r2SCAN run on PtBe [P213], (321) surface finished: surface energy σ = 1.92 J m-2
r2SCAN run on (10-11)-oriented ZnBe8Cu2Pt surface [R3m] finished: surface energy σ = 2.15 J m-2
r²SCAN+rVV10 run on (001)-oriented SiH2S surface [Amm2] (remark: may be polar) finished: surface energy σ = 0.20 J m-2
r²SCAN+rVV10 run on (10-10)-oriented Ca3TeSe2 surface [P63/mmc] finished: surface energy σ = 0.71 J m-2
r²SCAN+rVV10 run on (130)-oriented CuI surface [Cmcm] finished: surface energy σ = 0.14 J m-2
r2SCAN run on (10-11)-oriented Sn5Ga3Cu3Ir8Ta8 surface [R3m] (remark: may be polar) finished: surface energy σ = 1.87 J m-2
r2SCAN run on (001)-oriented Ba2Si3O8 surface [P21/c] finished: surface energy σ = 0.58 J m-2
r2SCAN run on (110)-oriented Zr6GeSb surface [P-4] finished: surface energy σ = 1.53 J m-2
r2SCAN run on (3-1-21)-oriented MoNa2O4 surface [R-3] (remark: perhaps lowered by a distortion) finished: surface energy σ = 0.33 J m-2
r2SCAN run on (100)-oriented Zn12Sr surface [Ima2] finished: surface energy σ = 1.02 J m-2
r2SCAN run on (210)-oriented Ir2FeLi surface [Fm-3m] finished: surface energy σ = 2.38 J m-2
r2SCAN run on (001)-oriented AuAgSe surface [C2/m] (remark: may be polar) finished: surface energy σ = 0.32 J m-2
r²SCAN+rVV10 run on GdAgHg6Cd4Te4Se8 [P1], (3-10) surface finished: surface energy σ = 0.30 J m-2
r²SCAN+U run on (001)-oriented perovskite CrInO3 surface finished: surface energy σ = 1.74 J m-2
r²SCAN+rVV10 run on SrTaN2 [P21/m], (001) surface finished: surface energy σ = 0.81 J m-2
r²SCAN+rVV10 run on Li2CdSiTe4 [Pmn21], (010) surface finished: surface energy σ = 0.26 J m-2